DFT results

- BeCN2 in R-3m: r2SCAN calculated E_gap 4.1 eV